* CsCl-type CaHg: revPBE formation energy per atom -0.58 eV atom⁻¹ [measured: formation enthalpy = -114 kJ/mol (298 K, Knudsen effusion mass spectrometry)]
* Ga2AlN3 (P3m1, no. 156), ordered P3m1 structure with 17% unlike-atom pairs: PET-OMat-S (machine-learned potential) formation energy per atom -0.83 eV atom⁻¹